Crystal, Space group, Method, Result, experiment
rhombohedral Mg4NiCu2, R-3m, r²SCAN, Im ε_inter at ħω = 0.5 eV 55; Im ε_inter at ħω = 0.75 eV 37; Im ε_inter at ħω = 1 eV 40; Im ε_inter at ħω = 1.25 eV 34; Im ε_inter at ħω = 1.5 eV 26; Im ε_inter at ħω = 2 eV 16, -
rhombohedral Sc2Zr, R32, r²SCAN, average net Bader charge per Sc atom 0.91 e; average net Bader charge per Zr atom -1.82 e, -
tetragonal Mn2Au, I4/mmm, r²SCAN, unscreened Drude ħω_p 4.40 eV; lowest principal unscreened plasma frequency 2.12 eV; energy of the lowest plasmon mode 10.86 eV; solar absorptance α_s (opaque) 52 %; T_vis of a 10 nm film 26 %; hyperbolic spectral bandwidth Δ(ħω) 0.22 eV, -
NaO3, Imm2, r²SCAN shifted to the HSE06 gap, refractive index along the a axis at 589 nm 1.47; b-axis refractive index at 589 nm 1.98; refractive index at 589 nm for light polarized along c 1.44, -
monoclinic BiCdO2Cl, P21/m, HSE06, computed E_g (direct) 4.29 eV; computed E_g^SOC 4.06 eV; computed E_g^dir (with SOC) 4.19 eV, -
monoclinic Dy5Mo2O12, C2, r²SCAN+U, elastic stiffness C44 55.2 GPa; elastic stiffness C55 82.0 GPa; elastic stiffness C66 57.2 GPa; elastic stiffness C15 -3.3 GPa; elastic stiffness C25 -6.9 GPa; elastic stiffness C35 -1.5 GPa, -
SrPdAl11, C2/m, r²SCAN, formation energy from the elements -0.21 eV/atom, -
monoclinic Mg2NiZn2, C2/c, r²SCAN, Im ε_inter at ħω = 3 eV 12; Im ε_inter at ħω = 5 eV 3.6, -
rhombohedral Rb3Tl3CaCl8, R-3m, r²SCAN+rVV10, Cl 3p-band center vs. VBM (occupied states) -1.49 eV, -
orthorhombic In2CrWO8, Cmmm, r²SCAN+U, ratio of bulk modulus to shear modulus 2.38; P-wave velocity V_P 6.59 km s⁻¹; shear-wave speed c_s 3.42 km s⁻¹; average acoustic velocity 3.82 km s⁻¹; Θ_D 501 K; theoretical minimum κ_L 1.4 W/m-K, -
orthorhombic SnSe2, Ibam, r²SCAN+rVV10, energy above the ground-state hull 113 meV atom⁻¹; cohesive energy per atom 3.29 eV/atom; mass per unit volume 4.70 g/cc; heat of formation with spin-orbit effects included -0.327 eV/atom, "SnSe2 (P-3m1): cohesive energy = 3.03 eV per atom (heats of formation), formation enthalpy = -125 kJ/mol (298 K); SnSe2 (trigonal, P-3m1): density = 6.01 g/cm³"
monoclinic Na3Pd3RhO8, C2/m, r²SCAN, formation energy from the elements -0.99 eV/atom, -
monoclinic SrV2O6, C2/m, r²SCAN, average net Bader charge per Sr atom 1.69 e; average net Bader charge per V atom 2.30 e; average net Bader charge per O atom -1.05 e, -
orthorhombic Ba3ZnIn4, Pmmn, r²SCAN, elastic stiffness C11 55.2 GPa; elastic stiffness C12 20.2 GPa; elastic stiffness C13 15.6 GPa; elastic stiffness C22 40.0 GPa; elastic stiffness C23 12.7 GPa; elastic stiffness C33 76.1 GPa, -
monoclinic C4H10Cl4O2W, Cc, r²SCAN+rVV10, elastic stiffness C44 5.9 GPa; elastic stiffness C55 5.4 GPa; elastic stiffness C66 5.2 GPa; elastic stiffness C15 0.7 GPa; elastic stiffness C25 1.1 GPa; elastic stiffness C35 0.3 GPa, -
orthorhombic TiRhAs, Pnma, r²SCAN, plasma frequency 1.01 eV; rms electron group velocity at E_F 2.24 ×10⁵ m/s; product of electrical resistivity ρ and carrier mean free path λ 115 ×10⁻¹⁶ Ω m²; lowest plasma frequency ω_p 0.96 eV; maximum plasma frequency 1.07 eV; best-axis ρλ 107 ×10⁻¹⁶ Ω m², -
rhombohedral La2FeSnO6, R-3, r²SCAN+U, occupation n_5d per La atom 1.2; La 5d-band center vs. VBM (occupied states) -4.27 eV; occupation n_4f per La atom 0.2; La 4f-band center vs. VBM (occupied states) -3.50 eV; occupation n_3d per Fe atom 6.1; Fe 3d-band center vs. VBM (occupied states) -3.53 eV, -
monoclinic Gd(OH)Se, P21/m, r²SCAN shifted to the HSE06 gap, refractive index in the long-wavelength limit 2.20; ε_inf 4.82; refractive index at 589 nm 2.28; long-wavelength birefringence 0.230; birefringence at 589 nm 0.274; V_d 19, -
orthorhombic Pd6B, Fddd, r²SCAN, C_abs/V of a small sphere in water (400–700 nm) 19 μm²/μm³; C_abs/V of a small sphere in water (700–1350 nm) 4.7 μm²/μm³, -
triclinic Tl3WBr2Cl6, P-1, r²SCAN+U+rVV10, minimum tungsten–chlorine bond distance d_min 2.29 angstrom; minimum thallium–chlorine bond distance d_min 3.17 angstrom; minimum thallium–bromine bond distance d_min 3.18 angstrom, -
tetragonal Pd2SBr2, I41/amd, r²SCAN+rVV10 shifted to the HSE06 gap, "refractive index in the long-wavelength limit 2.46; ε_inf 6.07; refractive index at 589 nm 2.91; long-wavelength birefringence 0.349; birefringence at 589 nm 0.685; E_onset (direct absorption, α = 1/μm) 2.35 eV", -
monoclinic Sc2AuSi2, C2/m, r²SCAN, mean atomic volume 17.8 Å3/atom, -
orthorhombic Y3Rh2Si2, Pbcm, r²SCAN, mean atomic volume 20.3 Å3/atom, -
monoclinic Ba3AsAt2, C2/m, r²SCAN+rVV10, plasma frequency 2.60 eV; rms electron group velocity at E_F 4.90 ×10⁵ m/s; product of electrical resistivity ρ and carrier mean free path λ 36.7 ×10⁻¹⁶ Ω m²; lowest plasma frequency ω_p 2.37 eV; maximum plasma frequency 2.74 eV; best-axis ρλ 34.1 ×10⁻¹⁶ Ω m², -